Computed values

* Pd21Ge8 in I41/a: DFT (r2SCAN) nearest neighbours (Pd–Ge) 2.51 Å
* LiCuU2O2Se2 in P-4m2: DFT (r2SCAN) nearest neighbours (U–O) 2.36 Å, nearest neighbours (Cu–Se) 2.50 Å, nearest neighbours (Li–Se) 2.50 Å
* BaMg2CrH8 in P-3m1: DFT (r2SCAN) nearest neighbours (Cr–H) 1.68 Å, nearest neighbours (Mg–H) 1.91 Å, nearest neighbours (Ba–H) 2.82 Å
* Tb3Mn2C6 in P63/m: DFT (r2SCAN) nearest neighbours (C–C) 1.36 Å, nearest neighbours (Mn–C) 1.82 Å, nearest neighbours (Tb–C) 2.47 Å
* Ba2SrFe2O6 in I4/mmm: r2SCAN+U nearest neighbours (Fe–O) 1.91 Å, nearest neighbours (Sr–O) 2.59 Å, nearest neighbours (Ba–O) 2.74 Å
* C10H12Cl6FeO8Ru2 in P21/c: r2SCAN+U+rVV10 nearest neighbours (Ru–Cl) 2.43 Å
* Nb4MoFe in P4/mmm: DFT (r2SCAN) nearest neighbours (Nb–Fe) 2.71 Å, nearest neighbours (Nb–Mo) 2.77 Å
* IrF3 in Fd-3m: DFT (r2SCAN) nearest neighbours (Ir–F) 2.01 Å
* Rb2NbSBr5 in I4mm: r2SCAN+rVV10 nearest neighbours (Nb–S) 2.19 Å, nearest neighbours (Nb–Br) 2.57 Å, nearest neighbours (Rb–Br) 3.65 Å
* (NH4)2Co[B6O7(OH)6]2·4H2O in P-1: r2SCAN+U+rVV10 nearest neighbours (H–O) 0.97 Å, nearest neighbours (N–H) 1.03 Å, nearest neighbours (B–O) 1.36 Å, nearest neighbours (Co–O) 2.08 Å
* YCu2In in Pmma: DFT (r2SCAN) nearest neighbours (Cu–Cu) 2.50 Å, nearest neighbours (Cu–In) 2.75 Å, nearest neighbours (Y–Cu) 2.78 Å
* Y2AgAl3 in Fmmm: DFT (r2SCAN) nearest neighbours (Ag–Al) 2.62 Å, nearest neighbours (Al–Al) 2.62 Å, nearest neighbours (Y–Al) 3.17 Å, nearest neighbours (Y–Ag) 3.18 Å
* Pd12Ag3Sb in P4/mmm: DFT (r2SCAN) nearest neighbours (Pd–Ag) 2.79 Å, nearest neighbours (Pd–Pd) 2.79 Å, nearest neighbours (Pd–Sb) 2.79 Å
* Cs2Ga2As2O in C2/m: r2SCAN+rVV10 nearest neighbours (Ga–O) 1.87 Å, nearest neighbours (Ga–As) 2.51 Å, nearest neighbours (Cs–O) 3.21 Å
* La4Pd3Si in Pmm2: DFT (r2SCAN) nearest neighbours (Pd–Si) 2.78 Å, nearest neighbours (Pd–Pd) 2.95 Å, nearest neighbours (La–Pd) 3.08 Å, nearest neighbours (La–Si) 3.12 Å
* Ra(OH)2·H2O in P21/m: DFT (r2SCAN) nearest neighbours (O–H) 0.96 Å, nearest neighbours (Ra–O) 2.72 Å
* MgFeAlO4 in P4122: r2SCAN+U nearest neighbours (Al–O) 1.92 Å, nearest neighbours (Mg–O) 1.96 Å, nearest neighbours (Fe–O) 2.03 Å
* Hf6Al2N in Fm-3m: DFT (r2SCAN) nearest neighbours (Hf–N) 2.23 Å, nearest neighbours (Hf–Al) 3.09 Å
* Cr2Ti6O15 in P-1: r2SCAN+U nearest neighbours (Ti–O) 1.87 Å, nearest neighbours (Cr–O) 1.93 Å
* Ca4TlPb3 in P4/mmm: DFT (r2SCAN) nearest neighbours (Ca–Tl) 3.32 Å, nearest neighbours (Ca–Pb) 3.35 Å
* Sr3Ca3Ga4 in Amm2: DFT (r2SCAN) nearest neighbours (Ga–Ga) 2.49 Å, nearest neighbours (Ca–Ga) 3.18 Å, nearest neighbours (Sr–Ga) 3.36 Å
* Zn4AsPI2 in I-4: r2SCAN+rVV10 nearest neighbours (Zn–P) 2.28 Å, nearest neighbours (Zn–As) 2.36 Å, nearest neighbours (Zn–I) 2.86 Å
* PbCdGeO5 in C2/c: DFT (r2SCAN) nearest neighbours (Ge–O) 1.76 Å, nearest neighbours (Pb–O) 2.09 Å, nearest neighbours (Cd–O) 2.18 Å
* SrIn2UCl8 in Pmmm: r2SCAN+rVV10 nearest neighbours (U–Cl) 2.71 Å, nearest neighbours (Sr–Cl) 2.98 Å, nearest neighbours (In–Cl) 3.04 Å